## Nb2Ba2O7 (P21, no. 4), substitutional Sc impurity at the Ba site (12-fold site), sublattice concentration 1/8
DFT-HSE06 results
computed widest gap near the Fermi level: 3.639 eV
computed gap between filled and empty levels: 0.000 eV